DFT results

r2SCAN+rVV10 and r2SCAN predicts that MgHgSn2P4 in No. 82 has a frequency ω of the strongest infrared-active mode of 288 cm⁻¹, an intensity of the strongest IR band of 792 km/mol, a combined IR intensity of all vibrational modes of 3039 km/mol and a highest infrared-active longitudinal optical mode frequency of 380 cm⁻¹.

r2SCAN+U and HSE06 predicts that Na2Ti3Cl8 in No. 12 has a frequency ω of the strongest infrared-active mode of 256 cm⁻¹, an intensity of the strongest IR band of 389 km/mol, a combined IR intensity of all vibrational modes of 1668 km/mol and a highest infrared-active longitudinal optical mode frequency of 309 cm⁻¹.

r2SCAN+U and PBEsol+U predicts that CaFeTeO6 in P312 has a frequency ω of the strongest infrared-active mode of 479 cm⁻¹, an intensity of the strongest IR band of 3206 km/mol, a combined IR intensity of all vibrational modes of 6676 km/mol and a highest infrared-active longitudinal optical mode frequency of 698 cm⁻¹.

DFT-r2SCAN predicts that Ag4SeS in P4mm has a frequency ω of the strongest infrared-active mode of 274 cm⁻¹, an intensity of the strongest IR band of 242 km/mol, a combined IR intensity of all vibrational modes of 401 km/mol and a highest infrared-active longitudinal optical mode frequency of 286 cm⁻¹.

r2SCAN+rVV10 and r2SCAN gives K3OCl in Pnma a frequency ω of the strongest infrared-active mode of 250 cm⁻¹, an intensity of the strongest IR band of 271 km/mol, a combined IR intensity of all vibrational modes of 1208 km/mol and a highest infrared-active longitudinal optical mode frequency of 350 cm⁻¹.

r2SCAN and HSE06 predicts that Ba2PrRuO6 in No. 12 has a frequency ω of the strongest infrared-active mode of 506 cm⁻¹, an intensity of the strongest IR band of 2663 km/mol, a combined IR intensity of all vibrational modes of 13655 km/mol and a highest infrared-active longitudinal optical mode frequency of 706 cm⁻¹.

r2SCAN+rVV10 and r2SCAN gives K2NaAlAs2 in No. 72 a frequency ω of the strongest infrared-active mode of 264 cm⁻¹, an intensity of the strongest IR band of 612 km/mol, a combined IR intensity of all vibrational modes of 1279 km/mol and a highest infrared-active longitudinal optical mode frequency of 335 cm⁻¹.

DFT-r2SCAN gives BaPt2S3 in No. 92 a frequency ω of the strongest infrared-active mode of 331 cm⁻¹, an intensity of the strongest IR band of 149 km/mol, a combined IR intensity of all vibrational modes of 757 km/mol and a highest infrared-active longitudinal optical mode frequency of 427 cm⁻¹.

DFT-r2SCAN predicts that Cu3Ta7O19 in No. 176 has a frequency ω of the strongest infrared-active mode of 483 cm⁻¹, an intensity of the strongest IR band of 9964 km/mol, a combined IR intensity of all vibrational modes of 47448 km/mol and a highest infrared-active longitudinal optical mode frequency of 997 cm⁻¹.

DFT-r2SCAN predicts that YScS3 in Pnma has a frequency ω of the strongest infrared-active mode of 243 cm⁻¹, an intensity of the strongest IR band of 754 km/mol, a combined IR intensity of all vibrational modes of 3818 km/mol and a highest infrared-active longitudinal optical mode frequency of 408 cm⁻¹.

DFT-r2SCAN predicts that Ca2YW2O8(AsO4) in No. 88 has a frequency ω of the strongest infrared-active mode of 730 cm⁻¹, an intensity of the strongest IR band of 3552 km/mol, a combined IR intensity of all vibrational modes of 13276 km/mol and a highest infrared-active longitudinal optical mode frequency of 938 cm⁻¹.

r2SCAN+U and HSE06 gives Ba2VSi2O8 in P4bm a frequency ω of the strongest infrared-active mode of 908 cm⁻¹, an intensity of the strongest IR band of 2458 km/mol, a combined IR intensity of all vibrational modes of 9228 km/mol and a highest infrared-active longitudinal optical mode frequency of 1095 cm⁻¹.